Calculated properties

Task: estimate the r²SCAN result for ErGa$_3$(211) (Pm-3m).
Answer: work function 3.89 eV

Q: What does r²SCAN give for α-tungsten silicide(110)?
A: The work function is 4.22 eV.
Measurements on WSi2 (I4/mmm) find a work function of 4.62 eV.